| compound | space group | case | functional | remark | result |
|---|---|---|---|---|---|
| Hf2MnIn(110) slab | P4/mmm | slab thickness = 8.9 Å | DFT (PBEsol) | - | density of states within about 0.2 eV of the Fermi level 0.885 states/eV per atom |
| Nb3Ru4Al | P4/mmm | - | HSE06 hybrid DFT | - | density of states within about 0.2 eV of the Fermi level 0.505 states/eV per atom |
| marcasite-type NiSe2 | Pnnm | (001) surface, 9.1 Å film | r2SCAN meta-GGA | - | density of states within about 0.2 eV of the Fermi level 0.712 states/eV per atom |
| PtNi4CuAl4 | Amm2 | - | BEEF-vdW | - | density of states within about 0.2 eV of the Fermi level 0.513 states/eV per atom |
| SrMg4 | I4/m | - | vdW-DF-cx | - | density of states within about 0.2 eV of the Fermi level 0.481 states/eV per atom |
| Au3O4(001) slab | P21/c | slab thickness = 8.1 Å | DFT (PBEsol) | - | density of states within about 0.2 eV of the Fermi level 0.913 states/eV per atom |
| CaZn(110) slab | Pm-3m | slab thickness = 15.3 Å | DFT (PBEsol) | - | density of states within about 0.2 eV of the Fermi level 0.799 states/eV per atom |
| Mg2PdBi | P4/mmm | - | HSE06 hybrid DFT | - | density of states within about 0.2 eV of the Fermi level 0.333 states/eV per atom |
| HfPt3Pd4 | Immm | - | rev-vdW-DF2 | - | density of states within about 0.2 eV of the Fermi level 0.892 states/eV per atom |
| Y3GaSe2 | Immm | (010) surface, 5.7 Å film | r2SCAN+rVV10 | - | density of states within about 0.2 eV of the Fermi level 0.315 states/eV per atom |
| Ti6C2O(001) slab | P42/mnm | slab thickness = 18.3 Å | DFT (PBEsol) | - | density of states within about 0.2 eV of the Fermi level 0.730 states/eV per atom |
| MgSc4Ag | P4/mmm | - | DFT (PBEsol) | - | density of states within about 0.2 eV of the Fermi level 1.897 states/eV per atom; shear modulus (Hill average) 24.54 GPa; Young's modulus (Hill average) 64.64 GPa; elastic constant C11 86.18 GPa; elastic constant C12 33.75 GPa; elastic constant C13 55.04 GPa |
| TiTa6Nb2(11-20) slab | P-3m1 | slab thickness = 9.2 Å | r2SCAN meta-GGA | doubtful | density of states within about 0.2 eV of the Fermi level 1.358 states/eV per atom |
| NiAs-type AlP | P63/mmc | (10-10) surface, 18.6 Å film | DFT (PBEsol) | - | density of states within about 0.2 eV of the Fermi level 0.216 states/eV per atom |
| MgAl2B6 | P6/mmm | (10-10) surface, 4.5 Å film | MS-B86bl | - | density of states within about 0.2 eV of the Fermi level 0.330 states/eV per atom |
| Ba2Au5Ga(100) slab | I4mm | slab thickness = 9.8 Å | DFT (PBEsol) | - | density of states within about 0.2 eV of the Fermi level 0.434 states/eV per atom |
| MgHf2C | R-3m | (11-20) surface, 8.1 Å film | DFT (PBEsol) | - | density of states within about 0.2 eV of the Fermi level 0.800 states/eV per atom |
| BaMg2Ag2Ga2(10-11) slab | R-3m | slab thickness = 7.8 Å | optPBE-vdW | - | density of states within about 0.2 eV of the Fermi level 0.559 states/eV per atom |
| W4Rh5Zn | P4/mmm | - | HSE06 hybrid DFT | - | density of states within about 0.2 eV of the Fermi level 0.381 states/eV per atom |
| Ti3Rh | Cmcm | (001) surface, 17.5 Å film | DFT (PBEsol) | - | density of states within about 0.2 eV of the Fermi level 1.153 states/eV per atom |
| NbW4(110) slab | C2/m | slab thickness = 12.7 Å | r2SCAN meta-GGA | - | density of states within about 0.2 eV of the Fermi level 0.607 states/eV per atom |
| ZrIrAs(100) slab | Imm2 | slab thickness = 8.3 Å | vdW-DF-cx | - | density of states within about 0.2 eV of the Fermi level 0.489 states/eV per atom |
| Pd4Cu3Ga2(10-10) slab | P-3m1 | slab thickness = 14.5 Å | HISS | - | density of states within about 0.2 eV of the Fermi level 0.207 states/eV per atom |
| MgYSn2 | I4/mmm | - | SCAN+rVV10 | - | density of states within about 0.2 eV of the Fermi level 0.436 states/eV per atom; mean Fermi velocity 6.919 10⁵ m/s |
| Ti2TaMn | P4/mmm | - | rev-vdW-DF2 | - | density of states within about 0.2 eV of the Fermi level 0.986 states/eV per atom; mean Fermi velocity 3.208 10⁵ m/s |
| Ir3Co(100) slab | I4/mmm | slab thickness = 5.6 Å | r2SCAN meta-GGA | doubtful | density of states within about 0.2 eV of the Fermi level 1.050 states/eV per atom |
| TiTa2Mo | Immm | - | HSE06 hybrid DFT | - | density of states within about 0.2 eV of the Fermi level 0.835 states/eV per atom; mean Fermi velocity 4.673 10⁵ m/s |
| CaPdNiAl5(100) slab | Imm2 | slab thickness = 9.8 Å | r2SCAN meta-GGA | - | density of states within about 0.2 eV of the Fermi level 0.492 states/eV per atom |
| V3Mo3Si2 | R32 | - | HSE06 hybrid DFT | - | density of states within about 0.2 eV of the Fermi level 0.310 states/eV per atom |
| Ba5Ca | P4/mmm | (110) surface, 10.3 Å film | vdW-DF2 | - | density of states within about 0.2 eV of the Fermi level 1.578 states/eV per atom |
| NbPt2Pd6(001) slab | C2/m | slab thickness = 11.8 Å | r2SCAN+D3(BJ) | - | density of states within about 0.2 eV of the Fermi level 0.871 states/eV per atom |
| Ca2AuGe2 | C2/m | (010) surface, 6.6 Å film | optB88-vdW | - | density of states within about 0.2 eV of the Fermi level 0.547 states/eV per atom |